transition-state theory with Eckart tunneling on ωB97M-V//ωB97X-D3(BJ) predicts that the gas-phase reaction MoH2Cp2 + SiF(OSiH3)3 → MoHCp2F + SiH(OSiH3)3 (second reactant: a molecular model of a fluoride; surface modeled: silica) (remark: not checked against measurements) has a log10 of the high-pressure-limit rate constant (cm³ molecule⁻¹ s⁻¹) at 100 °C of -41.7, a log10 of the high-pressure-limit rate constant (cm³ molecule⁻¹ s⁻¹) at 200 °C of -36.4, a log10 of the high-pressure-limit rate constant (cm³ molecule⁻¹ s⁻¹) at 300 °C of -32.9 and a log10 of the high-pressure-limit rate constant (cm³ molecule⁻¹ s⁻¹) at 400 °C of -30.4.
r²SCAN predicts that an O atom (bonded to 2 Ga and 1 Zn; 3.65 Å from the defect) at interstitial H (charge +1; as a hydroxyl; nearest metals Zn at 2.3 Å, Ga at 2.5 Å, Zn at 2.6 Å, Ga at 2.7 Å and Zn at 3.4 Å) in am-InGaZnO4 (remark: not checked against measurements; a learned potential made the glass; without the cell's charged background, about 0.2 eV higher per unit of positive charge; with the core hole its sign may differ) has an initial-state ΔBE(O 1s) vs. the O mean in the defect-free film of 0.16 eV and an initial-state O 1s core-level binding energy shift relative to the same atom in the defect-free structure of 0.08 eV.
r²SCAN predicts that the polar orthorhombic Pca21 phase of ZrO2 in which yttrium replaces 6.25% of the cations, filling consecutive cation planes normal to c one at a time, and 1.56% of the oxygen atoms are removed for charge balance (unstrained Zr30Y2O63 supercell) (remark: not checked against measurements) has a B_H of 204 GPa and a shear modulus (Voigt–Reuss–Hill average) of 94 GPa.
r2SCAN-D4//ωB97X-D3(BJ) gives the gas-phase dissociative electron attachment e⁻ + BMe2(OSiH3) → BMe2⁻ + SiH3O (remark: not checked against measurements) a thermodynamic threshold (T = 0 K) of 6.23 eV.